Within HSE06-D3(BJ)//r2SCAN+rVV10 with a ωB97M-V cluster correction, the etch step (*O)3HfF + HF(g) + H2O(g) → (*O)2HfF2···*OH + H2O(g) (HF adding across the Hf-O back bond, with H2O as the proton's relay; Hf in place of the reacting Si atom) on (101) surface of α-cristobalite SiO₂ with a single-silanol density of 4.9 nm⁻² (1.63 nm² cell) (remark: not checked against measurements; a better way to the gas may need less) is found to have a desorption energy E_des of the volatile product of 0.80 eV.

Within RPBE + defect scattering theory, Bᵢ in Mo in #229 is found to have a specific residual resistivity (dilute limit) of 4.99 μΩ cm per at.%.

Within r2SCAN + transition-state theory, V_O in amorphous In-Ga-O (In:Ga = 3:1 at. ratio) (mean over samples) (remark: a learned potential made the glass; not checked against measurements) is found to have a log10 of the defect diffusivity in cm²/s, charge +2, 100 °C of -20.1, a log10 of the defect diffusivity in cm²/s, charge +2, 200 °C of -16.1, a log10 of the defect diffusivity in cm²/s, charge +2, 300 °C of -13.5 and a log10 of the defect diffusivity in cm²/s, charge +2, 400 °C of -11.7.

The reaction [C5H7O2]* + HfCp2Me2 → Me* + [C5H7O2]Hf(C5H5)2Me (HfCp2Me2 = bis(cyclopentadienyl)dimethylhafnium) at a full inhibitor layer of acetylacetone (enol) (bound by Hacac + NH2* → C5H7O2* + NH3; 3.4 per nm²) on a-Si₃N₄ surface bearing 4.3 NH₂ groups and 4.3 NH groups per nm² (1.16 nm² cell, gas at 10 Pa) was studied in transition-state theory on ωB97M-V//r2SCAN+rVV10 (remark: not checked against measurements; from a constrained structure, not a true saddle; its edge-sharing tetrahedra may be unusually reactive; one patch of a glass that a learned potential made; the slab has a lower form; with estimated vibrations), where its Arrhenius Ea of the reaction from the adsorbed state at 250 °C equals 5.11 eV, its log10[k(250 °C)/s⁻¹] for the adsorbed precursor state reacting equals -38.3 and its log10 of the reaction probability at 250 °C equals -49.0.

Within HSE06 on r2SCAN geometries, an extra Co atom in amorphous HfSiO4 (charge +2, mean over cells) (remark: not checked against measurements; a learned potential made the glass) is found to have a migration energy barrier to a distance of 10 Å, referenced to the lowest site of 1.73 eV.

the gas-phase reaction Ga(OMe)3 → GaH(OMe)2 + HCHO was studied in transition-state theory on CCSD(T)//PBE0-D3(BJ) (remark: not checked against measurements), where its log10 of the high-pressure-limit rate constant in s⁻¹ at 200 °C equals -6.6, its log10 of the high-pressure-limit rate constant in s⁻¹ at 300 °C equals -3.0 and its log10 of the high-pressure-limit rate constant in s⁻¹ at 400 °C equals -0.6.

Within CCSD(T) with measured sublimation enthalpies and rev-vdW-DF2's formation energy of the solid, the overall reaction MoF₅(g) + (13/4) SiH₄(g) = MoSi₂(s) + (5/4) SiF₄(g) + (13/2) H₂(g) is found to have a reaction enthalpy at 298 K of -9.96 eV.

interstitial Al in amorphous ZrSiO₄ (charge +1, mean over cells) was studied in r2SCAN (remark: a learned potential made the glass; charge or spin leaves the guest in some cells), where its Bader charge of Al in the initial-state minimum before the hop equals 2.59 e, its N↑ − N↓ in the initial state of migration equals 0 μB, its closest-atom distance from Al at the starting site for migration equals 1.73 angstrom and its E_strain of the glass (initial state of migration) equals 8.69 eV.